DFT results

r²SCAN gives an As vacancy near the interface of Al2O3 on In0.5Ga0.5As(110) (5.0 Å into the In0.5Ga0.5As from interface 1, the upper (110) face of In0.5Ga0.5As against Al2O3, at a site bonded to 2 Ga + 2 In) (remark: one site in one model; one charge is only metastable; includes a wider rearrangement of the stack; the same calculation in HSE06 missed its lab check) a defect transition level (+1/0) above EV of In0.5Ga0.5As of 0.47 eV and a defect transition level (+1/-1) above EV of In0.5Ga0.5As of 0.27 eV.